Simulation summary

monoclinic PbHgBa in No. 12 was studied in r2SCAN meta-GGA, where its shortest Pb–neighbor distance in the first coordination shell equals 3.088 Å and its longest center-to-vertex distance in the Pb coordination polyhedron equals 3.284 Å.
monoclinic PbSi5Ge4C2 in No. 8 was studied in r2SCAN meta-GGA, where its shortest Pb–neighbor distance in the first coordination shell equals 2.374 Å and its longest center-to-vertex distance in the Pb coordination polyhedron equals 2.648 Å.